First-principles data

r²SCAN predicts that MgCuAl2 (space group Cmcm) has a density of states within about 0.2 eV of the Fermi level of 0.265 states/eV per atom.

PBE predicts that the (110) surface of Ru (space group Fm-3m) (13.2 Å film) has a density of states within about 0.2 eV of the Fermi level of 1.137 states/eV per atom.

AM05 gives ZrGa2-type Al$_2$Ti a density of states within about 0.2 eV of the Fermi level of 0.430 states/eV per atom.

PBEsol predicts that the (001) surface of γ-TiCu (space group P4/nmm) (5.8 Å film) has a density of states within about 0.2 eV of the Fermi level of 2.284 states/eV per atom.

RPBE gives the (101) surface of CuO (space group P42/mmc) (7.7 Å film) a density of states within about 0.2 eV of the Fermi level of 0.722 states/eV per atom.

PBE predicts that a (100)-oriented rutile-type O$_2$W surface (slab thickness = 15.0 Å) has a density of states within about 0.2 eV of the Fermi level of 0.255 states/eV per atom.

PBEsol predicts that a (110)-oriented Ni surface (slab thickness = 11.0 Å) has a density of states within about 0.2 eV of the Fermi level of 1.811 states/eV per atom, a spin polarisation near the Fermi level of -79.55 % and a largest spin moment on one atom of 0.737 μB.

PBE gives a (100)-oriented NiPtSi$_2$ surface (space group Pmn2$_1$, orthorhombic) (slab thickness = 7.0 Å) a density of states within about 0.2 eV of the Fermi level of 0.439 states/eV per atom.

PBEsol predicts that the (100) surface of Co3Pd (space group Imm2) (3.9 Å film) has a density of states within about 0.2 eV of the Fermi level of 1.181 states/eV per atom, a spin polarisation near the Fermi level of -69.30 % and a largest spin moment on one atom of 1.941 μB.

PBE gives the (11-20) surface of FeNiTe2 (space group P-3m1) (3.9 Å film) (remark: doubtful) a density of states within about 0.2 eV of the Fermi level of 0.813 states/eV per atom.

PBE gives a (100)-oriented Ge$_2$MoSi$_2$Ti surface (space group C2, monoclinic) (slab thickness = 4.2 Å) a density of states within about 0.2 eV of the Fermi level of 0.489 states/eV per atom.

PBEsol predicts that a (001)-oriented GeSiTi surface (space group C2/c, monoclinic) (slab thickness = 8.6 Å) has a density of states within about 0.2 eV of the Fermi level of 0.805 states/eV per atom.

revPBE predicts that a (100)-oriented AgAs$_2$CoSr surface (space group P4/nmm, tetragonal) (slab thickness = 8.7 Å) has a density of states within about 0.2 eV of the Fermi level of 0.685 states/eV per atom.

PBE predicts that a (110)-oriented CoNiSi$_2$ surface (space group Pmm2, orthorhombic) (slab thickness = 6.6 Å) has a density of states within about 0.2 eV of the Fermi level of 0.649 states/eV per atom, a spin polarisation near the Fermi level of -1.05 % and a largest spin moment on one atom of 0.075 μB.

PBE gives HfN$_3$Zr$_2$ (space group Immm, orthorhombic) a density of states within about 0.2 eV of the Fermi level of 0.328 states/eV per atom, a shear modulus (Hill average) of 151.8 GPa, a Young's modulus (Hill average) of 380.1 GPa, a Poisson's ratio (Hill average) of 0.252, a longitudinal speed of sound in a polycrystal of 7.013 km/s and a transverse speed of sound in a polycrystal of 4.040 km/s.

r²SCAN predicts that a (10-10)-oriented ReSiZr surface (space group P-62m, hexagonal) (slab thickness = 18.0 Å) has a density of states within about 0.2 eV of the Fermi level of 0.393 states/eV per atom.

PBE predicts that a (10-11) thin film of Ga$_2$La (ca. 9 Å thick, outermost gallium exchanged for lithium) has a density of states within about 0.2 eV of the Fermi level of 1.020 states/eV per atom.

PBEsol predicts that the (11-20) surface of Ge2SiC (space group P3m1) (5.4 Å film) has a density of states within about 0.2 eV of the Fermi level of 0.619 states/eV per atom.

PBE predicts that a (10-10)-oriented 1T-PtTe$_2$ surface (slab thickness = 14.0 Å) has a density of states within about 0.2 eV of the Fermi level of 0.377 states/eV per atom.

PBE predicts that CrMn3Te4 (space group P-3m1) (remark: not the ground state) has a density of states within about 0.2 eV of the Fermi level of 0.868 states/eV per atom, a spin polarisation near the Fermi level of -15.03 % and a largest spin moment on one atom of 3.524 μB.

LDA gives a freestanding sheet of NbSSe (space group R3m, rhombohedral) (layer number N = 1) a density of states within about 0.2 eV of the Fermi level of 0.901 states/eV per atom.

PBE predicts that a (11-20)-oriented AgAlTe$_2$ surface (space group R-3m, rhombohedral) (slab thickness = 6.1 Å) has a density of states within about 0.2 eV of the Fermi level of 0.316 states/eV per atom.

r²SCAN predicts that a (10-10)-oriented CoCuSn$_2$ surface (space group P-3m1, trigonal) (slab thickness = 10.3 Å) has a density of states within about 0.2 eV of the Fermi level of 0.679 states/eV per atom.

LDA predicts that a (100)-oriented rutile O$_2$V surface (space group P4$_2$/mnm, tetragonal) (slab thickness = 11.4 Å) (remark: doubtful) has a density of states within about 0.2 eV of the Fermi level of 0.673 states/eV per atom.

PBEsol gives a (100)-oriented Mo$_2$W$_5$ surface (space group Fmmm, orthorhombic) (slab thickness = 6.3 Å) (remark: doubtful: the cells may differ in a second way, such as a distortion that only some of them made, so their differences needn't come from the stated change) a density of states within about 0.2 eV of the Fermi level of 0.805 states/eV per atom.

PBE predicts that a (100)-oriented Mo$_3$W$_2$ surface (space group C2/m, monoclinic) (slab thickness = 19.2 Å) has a density of states within about 0.2 eV of the Fermi level of 0.669 states/eV per atom.

PBEsol predicts that C$_2$GaV (space group P3m1, trigonal) has a density of states within about 0.2 eV of the Fermi level of 0.284 states/eV per atom, a shear modulus (Hill average) of 34.06 GPa, a Young's modulus (Hill average) of 94.30 GPa, an elastic constant C11 of 285.6 GPa, an elastic constant C12 of 214.5 GPa and an elastic constant C13 of 91.13 GPa.

LDA gives CdSnAs2 (space group R-3m) a density of states within about 0.2 eV of the Fermi level of 0.565 states/eV per atom and a mean Fermi velocity of 7.632 10⁵ m/s.

r²SCAN gives the (100) surface of LaNi2P2 (space group I4/mmm) (4.0 Å film) a density of states within about 0.2 eV of the Fermi level of 0.522 states/eV per atom.

PBE gives the (001) surface of NbPS (space group Immm) (12.0 Å film) a density of states within about 0.2 eV of the Fermi level of 0.312 states/eV per atom.

LDA (VWN) gives a freestanding sheet of HfSe$_2$Te$_2$Zr (space group P2/m, monoclinic) (2 layers thick) a density of states within about 0.2 eV of the Fermi level of 0.205 states/eV per atom.

PBE+D4 predicts that a (11-20)-oriented EuGe2-type CaSi$_2$ surface (slab thickness = 3.9 Å) has a density of states within about 0.2 eV of the Fermi level of 0.345 states/eV per atom.